First-principles data

CoN (space group Fm-3m) / PBEsol+DMFT / max. long-lived d moment (PM state) 0.317 μB / maximum equal-time d-shell moment 1.391 μB / quasiparticle mass renormalisation 1.466
LiCdCl3 (space group Cmc21, orthorhombic) / rev-vdW-DF2 / hole effective mass (harmonic mean over directions) 1.315 m₀
Sc3TeS2 (space group P-3m1, trigonal), -2.25% biaxial (0001) strain at constant perpendicular cell length / r2SCAN+D3(BJ) / avg. NN distance rNN 2.647 Å / shortest Te–neighbor distance in the first coordination shell 2.851 Å / maximum first-shell bond length around tellurium 2.926 Å
CaLaPTe (space group R3m) / PBEsol / Debye temperature from elastic constants 279.5 K